Simulation summary

[PET-MAD-S 1.6 (machine-learned potential)] intermetallic MgAgCu2 [I4/mmm, tetragonal], (100) surface plane, d_slab = 5.8 Å: surface energy γ = 1.24 J/m^2
[vdW-DF3-opt2] ZnAl4As4Se [R3m] (remark: doubtful: it includes the strain energy of another functional's geometry): ΔHf = -0.53 eV/atom
[HISS] SnGe4Se4Te [R3m], (11-20) surface, 8.0 Å film: theoretical electronic band gap = 1.41 eV
[GGA-PBEsol] Ca2Sb2O7 [Fd-3m], neutral Ca vacancy, 44-atom cell, from the pure elements: ΔEf = 9.26 eV
[N12] rubidium thallium fluoride RbTl2F7 [Cmmm, orthorhombic], (100) surface plane, d_slab = 3.4 Å: theoretical electronic band gap = 2.28 eV
[PET-OMat-S (machine-learned potential)] ordered W0.75Mo0.25Ge0.5Si1.5 [C2/m, monoclinic], aluminum atom occupying a silicon lattice site (next to 3 Mo, 5 Si and 2 W), 1 of 18 replaced: substitution energy E_sub = 0.08 eV
[SCAN+rVV10] niobium sulfide NbS [P3m1, trigonal], cadmium atom occupying a niobium lattice site, 1 of 18 replaced: density of electronic states g(E) within roughly 0.4 eV on either side of the Fermi level = 0.586 states/eV per atom
[GGA-PBEsol] intermetallic SrCa5Zn6 [C2/m, monoclinic]: density of electronic states g(E) within roughly 0.4 eV on either side of the Fermi level = 0.655 states/eV per atom